Computed values

We ran r2SCAN meta-GGA on garnet-type Li3Nd3Te2O12 (remark: 4f moments left out) and found that its decrease in cell volume on removing the least strongly bound Li atom is -1.9 Å^3 and its change in total magnetic moment of the cell on removing one Li atom is 1 Bohr magnetons.
When orthorhombic LiNdSn2O6 (space group Pmc21, #26) is calculated with r2SCAN meta-GGA (remark: 4f moments left out), the decrease in cell volume on removing the least strongly bound Li atom is -3.2 Å^3 and the change in total magnetic moment of the cell on removing one Li atom is 1 Bohr magnetons.